Calculated properties

1. bare Si(100), with buckled dimers (p(2×2)), reaction AlCl3 → AlCl2* + Cl* (dissociative adsorption), 1.18 nm² cell: r2SCAN+rVV10 (remark: the saddle may be that of another motion) TS bond length of the new Al-Si bond 2.41 Å, TS bond length of the new Cl-Si bond 2.09 Å, saddle-point distance R(Al···Cl) of the bond broken in the reaction 4.25 Å